DFT results

With transition-state theory on HSE06-D3(BJ)//r2SCAN+rVV10 with a ωB97M-V cluster correction, we obtain for the etch step (*O)SiF3 + HCl(g) + H2O(g) → *OH + H2O(g) + SiClF3(g) (HCl breaking the last Si-O back bond, with H2O as the proton's relay; once the site has reacted with 1 HF) on (0001) face of alpha-quartz SiO₂ bearing 9.7 geminal silanols per square nanometer (1.44 nm² cell) (remark: r2SCAN+rVV10 missed its lab check on barriers; a proton is already shared or passed in the adsorbed state; the products lie above the transition state) a log10 of the rate constant in s⁻¹ for reaction from the adsorbed state at 25 °C of -11.1, a log10 of the rate constant in s⁻¹ for reaction from the adsorbed state at 250 °C of -1.5 and a log10 of the rate constant in s⁻¹ for reaction from the adsorbed state at 600 °C of 3.6.

Calculations on the reaction NH2* + aniline → NHPh* + NH3 (surface group's replacement) on amorphous Si3N4 with 4.3 NH2 and 4.3 NH per nm² (1.16 nm² cell) with transition-state theory on HSE06-D3(BJ)//r2SCAN+rVV10 (remark: not checked against measurements; a lower path may exist; its edge-sharing tetrahedra may be unusually reactive; one patch of a glass that a learned potential made) yield a log10 of the rate constant (s⁻¹) for reaction from the adsorbed state at 100 °C of -10.9, a log10 of the rate constant (s⁻¹) for reaction from the adsorbed state at 200 °C of -5.9, a log10 of the rate constant (s⁻¹) for reaction from the adsorbed state at 300 °C of -2.6 and a log10 of the rate constant (s⁻¹) for reaction from the adsorbed state at 400 °C of -0.3.

With transition-state theory on rev-vdW-DF2//r2SCAN+rVV10, we obtain for the etch step (*Ge)GeCl3 → *GeCl + GeCl2(g) (GeCl2 leaving; once the site has reacted with 2 Cl2) on Cl-terminated Ge(100)-(2×1), one Cl per dimer atom (1.28 nm² cell) (remark: r2SCAN+rVV10 missed its lab check on barriers; includes the strain of a crowded layer) a base-10 logarithm of the rate constant over the barrier, in s⁻¹, at 25 °C of 8.0, a base-10 logarithm of the rate constant over the barrier, in s⁻¹, at 250 °C of 10.1 and a base-10 logarithm of the rate constant over the barrier, in s⁻¹, at 600 °C of 11.2.

Calculations on the etch step (*Si)GeH2F + HF(g) + H2O(g) → *SiH + GeH2F2(g) + H2O(g) (HF breaking the last Ge-Si back bond, with H2O as the proton's relay) on slab of Si(111) whose top-layer atoms are each capped with one H (1.15 nm² cell) with transition-state theory on HSE06-D3(BJ)//r2SCAN+rVV10 (remark: r2SCAN+rVV10 missed its lab check on barriers) yield a log10 of the rate constant in s⁻¹ for reaction from the adsorbed state at 25 °C of -24.2, a log10 of the rate constant in s⁻¹ for reaction from the adsorbed state at 250 °C of -9.4 and a log10 of the rate constant in s⁻¹ for reaction from the adsorbed state at 600 °C of -1.5.